Q: What does r²SCAN+rVV10 give for K5HCl4 [Immm]?
A: The formation energy from the elements is -1.88 eV per atom.

Task: estimate the r2SCAN result for GdNiBC [P4/nmm, tetragonal].
Answer: formation energy from the elements -0.54 eV per atom

Q: What does r2SCAN give for V<sub>5</sub>Ru<sub>6</sub>Zn [Cmmm, orthorhombic]?
A: The formation energy from the elements is -0.35 eV per atom.

Task: estimate the r2SCAN result for BaCaPd<sub>2</sub>P<sub>2</sub> [P-3m1, trigonal].
Answer: formation energy from the elements -1.09 eV per atom

Task: estimate the r²SCAN+rVV10 result for La<sub>2</sub>RhTe [P2<sub>1</sub>/m, monoclinic].
Answer: formation energy from the elements -1.25 eV per atom

Q: What does r2SCAN give for YAl2 [P63/mmc]?
A: The formation energy from the elements is -0.57 eV per atom.
When YAl2 (Fd-3m) is measured, the formation enthalpy is -151 kJ/mol (298 K).

Q: What does r2SCAN give for BaHfGe2O7 [C2]?
A: The formation energy from the elements is -2.63 eV per atom.

Q: What does r2SCAN give for Ag<sub>4</sub>ZnIn [P4/mmm, tetragonal]?
A: The formation energy from the elements is -0.01 eV per atom.

Task: estimate the r2SCAN result for Ta3Pd7Au2 [I4/mmm].
Answer: formation energy from the elements -0.39 eV per atom

Task: estimate the r2SCAN result for Sc<sub>2</sub>Mn<sub>17</sub> [P1, triclinic].
Answer: formation energy from the elements 0.01 eV per atom

Task: estimate the r2SCAN result for Li<sub>2</sub>CuScO<sub>4</sub> [I-4m2, tetragonal].
Answer: formation energy from the elements -2.22 eV per atom

Q: What does r2SCAN give for Nb<sub>6</sub>Mo<sub>5</sub>Si [Immm, orthorhombic]?
A: The formation energy from the elements is -0.18 eV per atom.

Task: estimate the r2SCAN result for K<sub>2</sub>CdZn<sub>2</sub>O<sub>4</sub> [C2/m, monoclinic].
Answer: formation energy from the elements -1.46 eV per atom

Task: estimate the r2SCAN result for TiMnCoSi [F-43m, cubic].
Answer: formation energy from the elements -0.54 eV per atom

Q: What does r2SCAN give for La<sub>2</sub>Au<sub>4</sub>Ge<sub>3</sub>Bi [P-4m2, tetragonal]?
A: The formation energy from the elements is -0.59 eV per atom.

Task: estimate the r2SCAN result for LiGdCu2P2 [P-3m1].
Answer: formation energy from the elements -0.90 eV per atom